Q: What does DFT (r2SCAN) give for Zn₄Ca₂GeSi₃ (space group P4̄m2)?
A: The mean atomic volume is 18 Å^3/atom.